DFT results

monoclinic tungsten titanium tin selenide WTiSn₂Se₈ (C2/m, no. 12), +1% biaxial strain parallel to (001) by r2SCAN → maximum first-shell bond length around tin 2.764 Å, strain perpendicular to the (001) plane -0.539 %
orthorhombic Ba₂RhPdSn₄ intermetallic (Amm2, no. 38) by r2SCAN → maximum first-shell bond length around tin 3.165 Å
PdSn (Pnma), -1.6% uniaxial strain along [010] by r2SCAN → maximum first-shell bond length around tin 2.824 Å, mean lateral strain ε_lat 0.750 %
monoclinic HfSn₃S₄Se₂Te₂ (Cm, no. 8), -0.8% biaxial strain parallel to (001) by r²SCAN+D3(BJ) → maximum first-shell bond length around tin 2.890 Å, strain perpendicular to the (001) plane 0.394 %
monoclinic Cu₄ZnCdSn₂S₈ (C2, no. 5), -1% biaxial strain parallel to (001) by HSE06 → maximum first-shell bond length around tin 2.425 Å, strain perpendicular to the (001) plane 0.798 %
Sn4GeSiC2 (Pm), at 4 GPa by r2SCAN → maximum first-shell bond length around tin 2.809 Å, (V − V0)/V0 -6.049 %
orthorhombic tin lead silicide Sn₅Pb₂Si₃ (Imm2, no. 44) by r2SCAN → maximum first-shell bond length around tin 2.875 Å
orthorhombic tin germanide Sn₃Ge₂ (Imm2, no. 44), uniaxially strained by -1% along [001] by r2SCAN → maximum first-shell bond length around tin 2.824 Å, mean lateral strain ε_lat 0.304 %
epsilon-Ag₃Sn (Pmmn, no. 59), +1% biaxial strain parallel to (100) by r2SCAN → maximum first-shell bond length around tin 3.056 Å, strain perpendicular to the (100) plane -1.074 %
orthorhombic SnGeSeTe (Pmmm, no. 47), P = 2 GPa by r2SCAN → maximum first-shell bond length around tin 2.973 Å, (V − V0)/V0 -3.432 %
Sn4Ge2Se3Te3 (P2/m), +0.5% biaxial strain in the (001) plane by r2SCAN → maximum first-shell bond length around tin 3.173 Å, strain perpendicular to the (001) plane -0.454 %
monoclinic Pd₈Sn₂Bi intermetallic (C2/m, no. 12), uniaxially strained by -1.6% along [100] by r2SCAN → maximum first-shell bond length around tin 2.779 Å, mean lateral strain ε_lat 0.615 %
orthorhombic Sn₆TeSe (Pmm2, no. 25), -0.8% biaxial strain parallel to (010) by PBEsol → maximum first-shell bond length around tin 3.101 Å, strain perpendicular to the (010) plane 0.333 %
monoclinic SnSeO₅ (C2/c, no. 15), P = 3 GPa by r2SCAN → maximum first-shell bond length around tin 2.134 Å, (V − V0)/V0 -4.717 %
orthorhombic tin silicide SnSi₂ (Pmna, no. 53) by r2SCAN → maximum first-shell bond length around tin 2.801 Å
columbite-type tin dioxide, uniaxially strained by -1.2% along [001] by HSE06 → maximum first-shell bond length around tin 2.110 Å, mean lateral strain ε_lat 0.390 %
La3LuCo4Sn2 (Amm2), at 3 GPa by PBEsol → maximum first-shell bond length around tin 3.315 Å, (V − V0)/V0 -3.389 %
monoclinic Cd₂Sn₂SiO₈ (C2/m, no. 12), P = 10 GPa by r2SCAN → maximum first-shell bond length around tin 2.262 Å, (V − V0)/V0 -9.515 %
orthorhombic tin sulfide Sn₃S (Pmm2, no. 25) by r2SCAN → maximum first-shell bond length around tin 3.108 Å
Pd4Cu3Sn2 (C2/m), -2% biaxial strain in the (100) plane by r2SCAN → maximum first-shell bond length around tin 2.913 Å, strain perpendicular to the (100) plane 2.177 %
monoclinic Au₆Sn₅ intermetallic (C2/c, no. 15), -0.75% biaxial strain parallel to (001) by r2SCAN → maximum first-shell bond length around tin 3.155 Å, strain perpendicular to the (001) plane -0.639 %
monoclinic barium tin telluride Ba₂SnTe₃ (C2/c, no. 15), P = 3 GPa by HSE06 → maximum first-shell bond length around tin 3.213 Å, (V − V0)/V0 -8.040 %
triclinic Cu₂HgSnS₂Se₂ (P1, no. 1) by r2SCAN → maximum first-shell bond length around tin 2.588 Å
monoclinic SnGeSe₂ (C2/m, no. 12), uniaxially strained by -2% along [0001] by r2SCAN → maximum first-shell bond length around tin 2.969 Å, mean lateral strain ε_lat 0.656 %